| Compound | Symmetry | Method | Remark | Formation energy [eV per atom] |
|---|---|---|---|---|
| C18H14O2Se2 | P-1 | PBEsol+D3 | doubtful: it includes the strain energy of another functional's geometry | 0.09 |